First-principles data

Calculations on MgBeSe2 [I-42d] with SG4 yield a mean electronic dielectric constant ε_∞ of 5.629, a polarization-averaged long-wavelength refractive index of 2.373 and an optical birefringence (extraordinary minus ordinary) of -0.010.
Calculations on Zn4O3S [I-42m] with GGA-PBEsol (remark: doubtful) yield a mean electronic dielectric constant ε_∞ of 5.868 and a polarization-averaged long-wavelength refractive index of 2.422.
Calculations on GaInSSe2 [Cc] ((010) biaxial strain, ε_∥ = -1.5%, ε_⊥ = 0) with GGA-PBEsol (remark: doubtful) yield a mean electronic dielectric constant ε_∞ of 7.876 and a polarization-averaged long-wavelength refractive index of 2.807.
Calculations on HgZn3S2Se2 [Pm] with SOGGA (remark: doubtful) yield a mean electronic dielectric constant ε_∞ of 7.716 and a polarization-averaged long-wavelength refractive index of 2.778.
With GGA-PBEsol, we obtain for ScInAg2Se3S [P1] (remark: doubtful) a mean electronic dielectric constant ε_∞ of 8.058 and a polarization-averaged long-wavelength refractive index of 2.839.
With r2SCAN+D3(BJ)-ATM, we obtain for Mg3Te2S [Cc] (at 0.5 GPa) a mean electronic dielectric constant ε_∞ of 4.707 and a polarization-averaged long-wavelength refractive index of 2.170.
With r2SCAN+D3(BJ), we obtain for GaInZn4O7 [P63/mmc] (-1.2% biaxial strain parallel to (0001)) a mean electronic dielectric constant ε_∞ of 4.131 and a polarization-averaged long-wavelength refractive index of 2.033.
Calculations on NaLi2AcP2 [P-3m1] (-1.5% biaxial strain in the (0001) plane) with GGA-PBEsol (remark: doubtful) yield a mean electronic dielectric constant ε_∞ of 10.56 and a polarization-averaged long-wavelength refractive index of 3.249.
With GGA-PBEsol, we obtain for GaAlIn2Se4 [P1] (remark: doubtful) a mean electronic dielectric constant ε_∞ of 11.99 and a polarization-averaged long-wavelength refractive index of 3.462.
Calculations on WSc6O12 [R-3] with AM05 yield a mean electronic dielectric constant ε_∞ of 5.317, a polarization-averaged long-wavelength refractive index of 2.306 and an optical birefringence (extraordinary minus ordinary) of -0.055.
Calculations on Al4PAs2Sb [R3m] with GGA-PBEsol (remark: doubtful) yield a mean electronic dielectric constant ε_∞ of 10.01, a mean phonon thermal conductivity κ_ph at a temperature of 300 K of 25.07 W/mK, an in-plane (⊥ c) lattice thermal conductivity at 300 K of 29.99 W/mK, a lattice thermal conductivity parallel to c (300 K) of 15.22 W/mK, an average lattice thermal conductivity of the isotopically pure crystal at 300 K of 25.26 W/mK and a polarization-averaged long-wavelength refractive index of 3.163.
With GGA-PBEsol, we obtain for BeMg3SeTeS2 [Cm] a mean electronic dielectric constant ε_∞ of 5.106 and a polarization-averaged long-wavelength refractive index of 2.260.
Calculations on ZnTe [I4/m] with N12 (remark: doubtful) yield a mean electronic dielectric constant ε_∞ of 7.141 and a polarization-averaged long-wavelength refractive index of 2.672. Experimentally, ZnTe (F-43m) has an electronic permittivity of 7.28 (300 K). Experimentally, ZnTe (cubic, F-43m) has a refractive index of 2.684 (at 10000 nm).
With GGA-PBEsol, we obtain for Zn2RbCsI6 [Cm] (remark: doubtful: it relaxed to a cell whose proportions differ from the given one's by over 8%) a mean electronic dielectric constant ε_∞ of 3.791 and a polarization-averaged long-wavelength refractive index of 1.947.
With GGA-PBEsol, we obtain for Mg3BN3 [P63/mmc] (+1.5% uniaxial strain along [1-100]) (remark: doubtful) a mean electronic dielectric constant ε_∞ of 4.240 and a polarization-averaged long-wavelength refractive index of 2.059.
With EV93, we obtain for Ga5N2P2As [Imm2] (remark: doubtful) a mean electronic dielectric constant ε_∞ of 9.741 and a polarization-averaged long-wavelength refractive index of 3.121.